YCuPbS3 (Pnma), point defect Bi_Pb, 1 in every 8 substituted
functional: SOGGA
remark: doubtful: it includes the strain energy of another functional's geometry
substitution energy: 1.5 eV

CuCd2GaS4 (Cm), (010) surface, 5.8 Å film
functional: DFT (PBEsol)
conduction band minimum below the vacuum level: 4.2 eV

Y5Ru4Ga (P4/mmm), point defect V_Y (q = 0) (8-fold site), relative to the pure elements, supercell of 40 atoms
functional: DFT (r2SCAN)
E_f: 5.5 eV

TaW2S5Se (Cm)
functional: r2SCAN+D3(BJ)
density of states N(E) averaged over approximately EF ± 0.4 eV: 0.352 states/eV per atom

SrAlGaS4 (I222)
functional: HSE06+BSE
n_BSE(589 nm): 2.411

YFeCrSi2 (I-4m2)
functional: DFT (PBEsol)
bulk modulus B0: 142 GPa

TiMo7 (R-3m), neutral Mo vacancy (site 3 of 3), 32-atom cell, Ti-rich
functional: DFT (r2SCAN)
remark: doubtful
E_f: 3.9 eV

PtNi2Cu3 (P-6m2), (11-20) surface, film thickness 7.7 Å
functional: HISS
magnetic moment per atom: 0.2 Bohr magnetons per atom

Mn2PtNi9 (Cmmm), neutral Pt-on-Ni antisite (site 4 of 4), 24-atom cell, from the pure elements
functional: SevenNet-l3i5 (machine-learned potential)
E_f: -0.1 eV

Mo2S2SeTe (C2/m), sheet, 2 layers
functional: rVV10
energy of cleavage: 0.5 J m⁻²

CdSbP (C2), (100) surface, film thickness 4.4 Å
functional: MS0
conduction band minimum below the vacuum level: 3.4 eV

Sr2AuIn6 (P-3m1)
functional: DFT (r2SCAN)
remark: doubtful: the k-mesh, or the interpolation on it, may be too coarse
a: 6.678 Å
cell parameter along the c axis: 6.311 Å

VSn4S3Se7 (P3m1), In substituting for Sn (site 2 of 4), 1 in 12
functional: rVV10
substitution energy: 0.3 eV

AcTlI, point defect Tl_I (q = 0) in a sheet, 24 atoms/cell
functional: hybrid DFT (HSE06)
IP: 3.9 eV

Pd6Au5Al (Immm)
functional: DFT (PBEsol)
remark: doubtful: it relaxed to a cell whose proportions differ from the given one's by over 8%
density of states N(E) averaged over approximately EF ± 0.4 eV: 0.500 states/eV per atom

MgCdZnTe3 (Imm2), (010) surface, film thickness 6.7 Å
functional: r2SCAN+rVV10
conduction band minimum below the vacuum level: 3.5 eV